First-principles data

Calculations on SrCaPt6O8 in Pm-3 with r²SCAN (remark: doubtful: it includes the strain energy of another functional's geometry) yield an energy of mixing ΔE_mix (reference states: CaPt3O4 and SrPt3O4, both in space group Pm-3n) of -6.749 meV atom⁻¹.